Computed values

Within PBEsol on HSE06 geometries, the V_N defect in β-trisilicon tetranitride [P6_3/m, No. 176] (S = 1/2 center of charge -2 and roughly Cs symmetry, on the N site coordinated by 3 Si at 1.74 Å on average) is found to have a total spin population on the N atoms of 0.30 electrons and a total spin population on the Si atoms of 0.70 electrons.